monoclinic HfO2 in P21/c, Ti on Hf's site next to Zr on Hf's site, charge -1, spin 1/2, about C1 symmetry, nucleus: Ti with 7 O at 2.03 to 2.32 Å, part of the defect and with the most spin by r²SCAN on HSE06 geometries (remark: transition-metal guests' couplings missed their lab check; the orbital term is left out, and may be large; in a test radical the isotropic part was over 25% off the all-electron value) -> dipolar hyperfine constant T for ⁴⁷Ti (A∥ = a_iso + 2T) 15.9 MHz